First-principles data

With harmonic transition-state theory on optB88-vdW//rev-vdW-DF2, we obtain for CH₃OH* → CH₃O* + H* on Mo(110) already carrying 1.7 × 10¹⁴ C₆H₆/cm² (supercell area of 1.75 nm²) (remark: the same calculation in rev-vdW-DF2 missed its lab check on clean surfaces' barriers; any barrier to entering the layer is left out) a log10(reaction probability per collision from the gas) at 300 °C, site blocking by the layer ignored of 0.0.
With harmonic transition-state theory on r2SCAN+rVV10//rev-vdW-DF2, we obtain for the reaction Ni(CH2CHCH2)(Cp)* → Ni(CH2CHCH)(Cp)* + H* on Ni/Si-terminated NiSi(111) precovered with 2.6 N(CH3)2 per nm² (supercell area of 1.16 nm²) (remark: the same calculation in rev-vdW-DF2 missed its lab check on clean surfaces' barriers; the layer rearranges into a higher form than its reference, and a lower one may exist; the barrier may be too low, as DFT didn't follow the whole path; any barrier to entering the layer is left out; may be too fast, as any rise to the separated fragments isn't counted) a log10(reaction probability per collision from the gas) at 300 °C, site blocking by the layer ignored of -2.8.
Calculations on the reaction Ru(chd)(CO)3* → Ru(chd)(CO)2* + CO* on Al-terminated RuAl(100) precovered with 4.3 C2H5 per nm² (1.61 nm² cell, chd: 1,3-cyclohexadiene) with harmonic transition-state theory on RPBE//rev-vdW-DF2 (remark: the saddle has no imaginary mode on a rigid slab; DFT didn't follow the whole path; may be too fast, as any rise to the separated fragments isn't counted) yield a log10(reaction probability per collision from the gas) at 300 °C, site blocking by the layer ignored of -43.5.
With harmonic transition-state theory on r2SCAN+rVV10//rev-vdW-DF2, we obtain for the transfer of one C₂H₅ group from adsorbed Al(Me-amd)(C₂H₅)₂ to the Al/Sc-terminated Al₃Sc(111) surface to leave adsorbed Al(Me-amd)(C₂H₅) (Me-amd: N,N'-dimethylacetamidinate) (remark: the same calculation in rev-vdW-DF2 missed its lab check on barriers) a reactive sticking coefficient at 300 °C (log10) of -0.5.